formula; symmetry; theory; remark; magnetic moment [μB/atom]
rhombohedral USc6C6; R-3; r2SCANh; -; 0.00
monoclinic La2SbN; C2/c; r2SCAN+rVV10; -; 0.00
K4LiMg2GaAs4; I-42m; r2SCAN+rVV10; -; 0.00
LuCdAsSe; P63mc; r2SCAN+rVV10; -; 0.00
trigonal Sc2O; P-3m1; r2SCAN+rVV10; -; 0.00
monoclinic MgAl2SnP4; Pc; DFT-r2SCAN; -; 0.00
orthorhombic GaTi3O8; Immm; DFT-r2SCAN; -; 0.00
rhombohedral Na2Y2Hg3; R-3m; r2SCAN+rVV10; -; 0.00
monoclinic SnSi9; C2/m; DFT-r2SCAN; -; 0.00
calcio-olivine (C2S); -; r2SCAN+rVV10; -; 0.00
triclinic Lu15AgBi16O48; P1; HSEsol; -; 0.00
HfIr5Ga2; I4/mmm; DFT-PBEsol; -; 0.00
monoclinic NaSr2GdSn12O16; Pm; DFT-r2SCAN; the magnetic order is undecided; 0.22
triclinic La10Bi8O27; P1; DFT-HSE06; -; 0.00
rhombohedral Hf18Ti19Si17; R3m; DFT-r2SCAN; -; 0.00
orthorhombic RbGdZnSe3; Cmcm; r2SCAN+rVV10; -; 0.00
orthorhombic V4O9; Pbcn; r2SCAN+U; the magnetic order is undecided; 0.15
orthorhombic HfSi2N4; Pnma; DFT-r2SCAN; -; 0.00
rhombohedral MgHfSi2Te6; R3; DFT-r2SCAN; -; 0.00
ZrWSi; Pnma; DFT-r2SCAN; -; 0.00
Zr3O3N2; Cm; DFT-r2SCAN; -; 0.00
triclinic CrPa2O8; P-1; DFT-r2SCAN; -; 0.00
monoclinic K6Bi2O; C2/c; r2SCAN+rVV10; -; 0.00
monoclinic LiScHfZrS6; C2; r2SCAN+rVV10; -; 0.00
rhombohedral Ag7Au11In2; R-3m; DFT-r2SCAN; -; 0.00
monoclinic BaCa(O2)2; C2/m; DFT-HSE06; -; 0.00
hexagonal CsSc21B24Sb6N6; P-62m; DFT-r2SCAN; -; 0.00
rhombohedral Mg2InSbO6; R3; r2SCAN+rVV10; -; 0.00
monoclinic Rh2Si3Te3; Pc; r2SCAN+rVV10; -; 0.00
orthorhombic Ba2CaAs4; Fdd2; r2SCAN+rVV10; -; 0.00
Zn3BeAlAsS4; P21; DFT-r2SCAN; -; 0.00
2H-TaSe2; P63/mmc; vdW-DF-cx; -; 0.00